DFT results

According to DFT-r2SCAN, WAl14 in P42/mnm has a Fermi-level DOS including spin-orbit effects of 0.42 per eV per atom and a cohesion energy calculated with SO coupling of 3.82 eV/atom.
According to DFT-r2SCAN, CoZnGa in Pmmm, #47 has a color coordinate L* of 75, a CIELAB a* of 0.00, a CIELAB b* (+ yellow, − blue) of 9 and a C* (CIELAB color) of 9.
At the DFT-r2SCAN level, Nb6WIn in Pm-3, #200 shows a plasma frequency of 3.20 eV, an rms band velocity at the Fermi level of 3.36 ×10⁵ m/s and a ρ·λ of 17.3 ×10⁻¹⁶ Ω m².
According to DFT-r2SCAN, Sr3Au9Ge2 in Pnnm, #58 has an atomic volume of 21.6 Å3/atom.
At the DFT-r2SCAN level, SrPtGeSi in Cmcm, #63 shows a shear modulus of elasticity of 42.2 GPa, a modulus of elasticity of 109 GPa, a lateral contraction ratio ν of 0.30, a density ρ of 7.68 g/cm³, a bulk modulus (K) of 89.7 GPa and a universal anisotropy index A^U of 0.15.
At the r2SCAN+U+rVV10 level, CuFe2Cl6 in Cc, #9 shows a mean net atomic charge of Cu from Bader analysis of 0.95 e, a mean net atomic charge of Fe from Bader analysis of 1.36 e and a mean net atomic charge of Cl from Bader analysis of -0.61 e.
At the DFT-r2SCAN level, Ga4Al2O9 in P-3c1, #165 shows a ratio of bulk to shear moduli (K/G) of 2.03, a longitudinal sound velocity of 8.39 km/s, a sound velocity vT (shear mode) of 4.57 km/s, a mean sound velocity vm of 5.10 km/s, a Debye temperature of 723 K and a minimum lattice thermal conductivity of 2.2 W/(m·K).
According to DFT-r2SCAN, Ni21Ge2B6 in Fm-3m, #225 has a nickel 3d density of states at the Fermi energy per eV per nickel atom of 0.64, a germanium 4s density of states at the Fermi energy per eV per germanium atom of 0.088, a germanium 4p density of states at the Fermi energy per eV per germanium atom of 0.24 and a boron 2p density of states at the Fermi energy per eV per boron atom of 0.17.